DFT results

Compound  Symmetry  Case  Theory  Result
orthorhombic B5NAs4  #44  -  TM  electron effective mass 0.35 m_e
trigonal MgCa2O3  #164  -  PBEsol  elastic Debye temperature 691.9 K
trigonal Cd6SSe4Te  #156  -  r²SCAN+rVV10  formation energy -0.69 eV/atom
cubic ordered Mg0.75Zn0.25O  #221  ε_[111] = -1.5%, uniaxial  HSE06  calculated smallest direct gap 5.306 eV
rhombohedral AgGeP  #160  constrained to the AuGeP lattice  LDA  calculated band gap 0.56 eV
trigonal HgP2  #164  -  rVV10  shear modulus (Hill average) 13.95 GPa; Young's modulus (Hill average) 36.48 GPa; elastic constant C11 107.4 GPa; elastic constant C12 21.42 GPa; elastic constant C13 10.15 GPa
orthorhombic PbAuCsTe2  #67  -  optB88-vdW  hole mass (harmonic mean over directions) 0.507 m_e
orthorhombic SnSr2O4  #64  biaxial ε_∥ = -1%, (100) plane  MACE-MPA-0+D3(BJ) (machine-learned potential)  energy relative to the unstrained cell 2.239 meV/atom; mean in-plane stress, positive in tension -2.414 GPa
Cs2AgRhCl6  P-3m1  -1% biaxial strain in the (10-10) plane  PBEsol  volume 28.1 Å³/atom
Y4AgZn  P4/mmm  -  SCAN+rVV10  calculated band gap 0.00 eV
monoclinic CsH2PO3S  #8  -  r²SCAN50  calculated band gap 8.59 eV
tetragonal In5NiTi  #123  -  PBEsol  elastic constant C33 109.8 GPa; elastic constant C44 14.19 GPa; Poisson's ratio (Hill average) 0.387; longitudinal speed of sound in a polycrystal 3.721 km/s; transverse speed of sound in a polycrystal 1.596 km/s; elastic Debye temperature 198.1 K